Calculated properties

AgBi2Se5SnTl [R3m, #160] | r2SCAN+rVV10 | total magnetic moment per atom: 0.0 μB/atom
Ca16Si14BAsN32 [P2], (011) surface | DFT (r2SCAN) (remark: may be polar) | surface formation energy: 1.7 J m⁻²
Hg2Te [P-3m1, #164] | DFT (r2SCAN) | shear modulus G: 6 GPa | Young's modulus: 17 GPa
Be5Pd (111) surface [F-43m, #216] | DFT (r2SCAN) | surface formation energy: 2.3 J m⁻²
NaNi4O5 [R-3m, #166] | DFT (r2SCAN) | total magnetic moment per atom: 0.0 μB/atom
Na4F [R-3m] | DFT (r2SCAN) | mass per unit volume: 1.43 g/cm3 | ΔE vs. competing phases: 60 meV per atom | atomisation energy per atom: 2.16 eV/atom | N(E_F): 0.26 per eV per atom
Ca2Ru2O7 [P21] | DFT (r2SCAN) | bulk elastic modulus: 138 GPa
A15 SiW3 [Pm-3n, #223] | DFT (r2SCAN) | heat of formation: -0.1 eV/atom
Ba2La2HfTi3O10N2 [P1] | DFT (r2SCAN) | total magnetic moment per atom: 0.0 μB/atom
ordered Na0.5Li0.5Ca2SbO [I4/mmm, #139], carriers: both | hybrid DFT (HSE06) | minimum vertical separation between the two lowest conduction bands near the CBM (HSE06, up to 5 eV): 1.29 eV | HSE06 hole effective mass along the lightest direction: 0.08 m0 | largest principal hole effective mass (HSE06): 0.57 m0 | assured hole DOS mass m_dh calculated with the HSE06 hybrid functional: 0.28 m0 | p-type Fermi surface complexity factor calculated with the HSE06 hybrid functional: 1.7 | assured p-type complexity factor at the HSE06 level: 1.7
Ge11S14 [Amm2, #38] | hybrid DFT (HSE06) | calculated energy band gap: 1.6 eV
zavaritskite (bismuth oxide fluoride) | DFT (r2SCAN) | clamped-ion dielectric permittivity ε(∞): 4.59
CdGeIn2N4 [I-4, #82] | DD-r2SCANH with spin-orbit coupling | calculated energy band gap: 0.9 eV
OSi3Y [P-3m1, #164] | r2SCAN+rVV10 | shear modulus G: 64.7 GPa | Young's modulus: 160 GPa
As2FeLiSr [Cccm, #66] | DFT (r2SCAN) | mass per unit volume: 4.78 g/cm3 | atomisation energy per atom: 3.59 eV/atom | N(E_F): 0.023 per eV per atom
B6Fe4O13 [Cc, #9] | r2SCAN+U | heat of formation: -2.2 eV/atom